Simulation summary

Cu15 Ga15 Te32 Yb1 Zn1 (space group P1, triclinic) / HSEsol / calculated bandgap energy: 1.4 eV
B3 La3 N1 (space group P-1, triclinic) / DFT-r2SCAN / calculated bandgap energy: 0.0 eV
Cd1 Te1 / r2SCAN+rVV10 / calculated bandgap energy: 1.1 eV; vs measured: band gap 1.56 eV (zincblende, 300 K)
Fe3 Ir4 Li1 (space group P4/mmm, tetragonal) / DFT-r2SCAN / calculated bandgap energy: 0.0 eV
Ge2 In2 Se1 Te1 (space group R3m, rhombohedral) / DFT-HSE06 / calculated bandgap energy: 0.4 eV
Au1 Co1 O2 (space group P63/mmc, hexagonal), treated as non-magnetic / r2SCAN+rVV10 / calculated bandgap energy: 0.6 eV
Ca1 K2 Mn4 Na1 O16 Sr1 Y3 (space group P-1, triclinic) / DFT-HSE06 / calculated bandgap energy: 1.7 eV
C14 Cs3 (space group R-3, rhombohedral) / r2SCAN+rVV10 / calculated bandgap energy: 0.0 eV
Ca2 O3 V1 (space group P-3m1, trigonal) / DFT-HSE06 / calculated bandgap energy: 3.1 eV
As1 Ga2 Sb1 (space group Pmc21, orthorhombic) / DFT-HSE06 / calculated bandgap energy: 0.6 eV; vs measured: GaAs0.5Sb0.5 (alloy, F-43m): band gap 0.81 eV
Br12 Fe1 Zr6 (space group R-3, rhombohedral) / DFT-HSE06 / calculated bandgap energy: 0.0 eV
Ba12 Ir8 K1 O48 Sr3 Ta8 (space group F-43m, cubic) / DFT-PBEsol / calculated bandgap energy: 0.0 eV
C1 La1 N3 Th3 (space group Pm-3m, cubic) / HSEsol / calculated bandgap energy: 0.0 eV
HfZr2C3 (space group C2/m) / DFT-r2SCAN / calculated bandgap energy: 0.0 eV
F8 Ga3 Rb1 (space group P2/m, monoclinic) / DFT-HSE06 / calculated bandgap energy: 6.4 eV
Gd1 H4 K1 (space group Pnma, orthorhombic) / DFT-HSE06 / calculated bandgap energy: 3.9 eV
F2 Mg2 Se1 (space group I41/amd, tetragonal) / DFT-HSE06 / calculated bandgap energy: 4.1 eV
Ho1 Li2 Te4 Y1 (space group P3m1, trigonal) / DFT-HSE06 (remark: 4f levels left out) / calculated bandgap energy: 2.0 eV
Ir5 La12 O36 Pu1 (space group P-1, triclinic) / DFT-r2SCAN / calculated bandgap energy: 0.2 eV
Ge3 O24 Se8 Sn1 (space group R-3, rhombohedral) / r2SCAN+rVV10 / calculated bandgap energy: 4.0 eV
B4 Mn1 Pr1 (space group Pbam, orthorhombic) / DFT-r2SCAN (remark: 4f levels left out) / calculated bandgap energy: 0.0 eV
I5 Na1 Sr2 (space group Pbam, orthorhombic) / HSE06+D3 / calculated bandgap energy: 3.7 eV
O3 Zr2 (space group P42/nmc, tetragonal) / DFT-r2SCAN / calculated bandgap energy: 0.0 eV
B4 Ba1 H1 N5 (space group Pnma, orthorhombic) / DFT-HSE06 / calculated bandgap energy: 3.7 eV
Cl4 In2 S1 (space group P-1, triclinic) / DFT-HSE06 / calculated bandgap energy: 3.5 eV
CuTi15O32 (space group C2/m) / r2SCANh / calculated bandgap energy: 0.0 eV
CeNbRu2 (space group P4/mmm) / DFT-r2SCAN / calculated bandgap energy: 0.0 eV
NaBiO3 (space group R3c) / DFT-HSE06 / calculated bandgap energy: 1.4 eV; vs measured: NaBiO3 (R-3): band gap 2.6 eV
CdZnSn2O6 (space group R-3) / DFT-HSE06 / calculated bandgap energy: 3.0 eV
RbTl3V2O7 (space group P3m1) / DFT-HSE06 / calculated bandgap energy: 3.3 eV
NbVO5 (space group Pnma) / DFT-HSE06 / calculated bandgap energy: 3.8 eV
K4 Mo2 O12 Tl1 V1 (space group P-3, trigonal) / DFT-HSE06 / calculated bandgap energy: 4.0 eV